Simulation summary

HSE06 predicts that Sn2Ge2Si3 (space group R3m, No. 160) (biaxial ε_∥ = +1.6%, (0001) plane) has a computed energy band gap of 0.00 eV. PBEsol predicts that La2CoIr3B4C2 (space group C222, No. 21) has a formation energy of -0.53 eV/atom. PBEsol gives KNaBeGeF6 (space group R3, No. 146) (remark: doubtful) a direction-averaged hole mass m_h (harmonic mean) of 6.574 m_0. HSE06 predicts that BaTi2O5 (space group C2/m, No. 12) (under 12 GPa) has a computed lowest direct band-gap energy E_dir of 3.842 eV. SG4 gives Ti3PtB4 (space group Pmmm, No. 47) a cell volume per atom of 10.1 Å³ per atom. Experimentally, unstrained CsBiS2 (β, CsSbS2 type, P21/c) has a band gap of 1.43 eV. HSE06 gives CsBiS2 (space group R3m, No. 160) (lattice fixed to that of RbBiS2) a computed lowest direct band-gap energy E_dir of 2.144 eV and a direction-averaged hole mass m_h (harmonic mean) of 1.231 m_0. PBEsol predicts that Pb4Ge7C5 (space group Pm, No. 6) has a N(E) within ~0.4 eV of E_F of 0.288 states/eV per atom. HSE06 predicts that Ti2Au2AlIn (space group P-4m2) has a density of 8.954 g/cm^3, a mean NN distance of 2.652 angstrom, a length of lattice vector a of 4.356 angstrom, a c of 6.173 angstrom and a mean distance d_avg of the 10 nearest atoms from the In site of 2.939 angstrom. SevenNet-l3i5 (machine-learned potential) predicts that MnFeNi2 (space group Pmmm, No. 47) (+3% strain along the [001] axis, no transverse cell relaxation) (remark: not the ground state) has an E_strain of 7.017 meV/atom and a tension-positive uniaxial stress of 6.456 GPa. WC gives FeCo2NiPd (space group P1, No. 1) (remark: doubtful: it includes the strain energy of another functional's geometry) a relative energy taking the P-1 atomic ordering with 80% unlike-species pairs as zero of 4.849 meV/atom. SevenNet-0 (machine-learned potential) predicts that Ta2CrWN2 (space group P21/m, No. 11) has a min. optical phonon freq. at Γ (imag. as negative) of 64.59 cm⁻¹. HSE06 predicts that KMg3CdP3 (space group Pmm2, No. 25) has an average electron effective mass of 0.39 m_0. MACE-MPA-0 (machine-learned potential) predicts that MoPt2Al4 (space group R-3m, No. 166) has a cell volume per atom of 15.6 Å³ per atom. HSE06 predicts that SnPb4Se5 (space group R-3m) has a density of 7.718 g/cm^3, a mean NN distance of 3.061 angstrom, a length of lattice vector a of 4.337 angstrom, a c of 53.19 angstrom and a mean distance d_avg of the 6 nearest atoms from the Sn site of 3.022 angstrom. PBEsol predicts that Ta6W5Nb (space group Immm, No. 71) (ε_biax = -1.5% in the (001) plane, all other strains zero) has a N(E) within ~0.4 eV of E_F of 0.798 states/eV per atom, an E_strain of 13.26 meV/atom and a mean biaxial stress (tension positive) of -8.800 GPa. MACE-MPA-0 (machine-learned potential) gives CoIrGe2 (space group P21, No. 4) (remark: without LO-TO splitting) a top zone-centre optical mode of 275 cm⁻¹.